ωB97X-D3(BJ) gives the product complex (PC) for the ligand exchange MoO2F2(g) + Si2H6(g) → MoH(O)2F(g) + SiH3SiH2F(g) (singlet) an entropy at 298 K and 1 bar relative to the separated reactants of -140.9 J/(mol K) and a total Hirshfeld charge on the first reactant's atoms of -0.12 e. ωB97X-D3(BJ) predicts that the reactant complex of the gas-phase ligand exchange Ir(MeCp)(cod) + AlH3 → IrH(cod) + AlH2(MeCp) (singlet; cod: 1,5-cyclooctadiene) has an entropy at 298 K and 1 bar relative to the separated reactants of -168.8 J/(mol K), a Ir-Al distance (additional bond between the two reactants) of 2.72 Å, a Ir-Al Mayer bond order (additional bond between the two reactants) of 0.39 and a total Hirshfeld charge on the first reactant's atoms of 0.40 e. ωB97X-D3(BJ) gives the product complex of the gas-phase ligand exchange VOCl3 + AlH3 → VH(O)Cl2 + AlH2Cl (singlet) an entropy at 298 K and 1 bar relative to the separated reactants of -139.6 J/(mol K), a V-Al distance (additional bond between the two reactants) of 2.64 Å, a V-Al Mayer bond order (additional bond between the two reactants) of 0.29, a V-H distance (additional bond between the two reactants) of 1.66 Å, a V-H Mayer bond order (additional bond between the two reactants) of 0.64 and a O-Al distance (additional bond between the two reactants) of 1.82 Å. ωB97X-D3(BJ) gives the product complex of the gas-phase ligand exchange Ti(N(CH3)2)4 + Al(CH3)3 → Ti(N(CH3)2)3(CH3) + Al(N(CH3)2)(CH3)2 (singlet) an entropy at 298 K and 1 bar relative to the separated reactants of -242.8 J/(mol K), a Ti-H distance (additional bond between the two reactants) of 2.72 Å, a Ti-H Mayer bond order (additional bond between the two reactants) of 0.12, a N-Al distance (additional bond between the two reactants) of 1.94 Å, a N-Al Mayer bond order (additional bond between the two reactants) of 0.55 and a total Hirshfeld charge on the first reactant's atoms of 0.19 e.